Simulation summary

Ga2O3 in P63/mmc / r2SCAN meta-GGA / energy per atom referenced to the C2/m structure 82.11 meV atom⁻¹